DFT results

NbTaN (P4/nmm), (100) slab, slab thickness = 7.8 Å / PBEsol / average distance from each atom to its closest neighbor: 2.115 Å / separation of the film's two opposite outermost atomic planes: 6.519 Å / minimum atomic pair distance r_min: 1.995 Å